First-principles data

formula  case  functional  remark  Ru-H distance at the transition state (a bond that the reaction forms) [Å]  Ru-O distance at the transition state (a bond that the reaction breaks) [Å]  lower bound on the transition state's imaginary frequency [cm-1]  zero-point correction to the transition-state energy (relative to the separated reactants) [eV]
amorphous HfO2 with 6.7 OH per nm², carrying the product of Ru(tmm)(CO)3 → Ru(tmm)(CO)2* + CO  reaction Ru(tmm)(CO)2* + H2 → Ru(tmm)(CO)2(H2) (which leaves the surface), slab cell with a surface area of 1.19 nm²  r²SCAN+rVV10  one patch of a glass that a learned potential made; the reference surface relaxed to a lower form  2.63  3.02  197  0.07
wurtzite CoO(0001) with 5.7 bridging OH per nm² (a model of cobalt's native oxide), carrying the product of Ru(dmbd)(CO)3 → Ru(dmbd)(CO)2* + CO  reaction Ru(dmbd)(CO)2* + H2 → Ru(dmbd)(CO)2(H2) (which leaves the surface), slab cell with a surface area of 1.40 nm²  r²SCAN+rVV10  -  2.08  3.02  276  0.11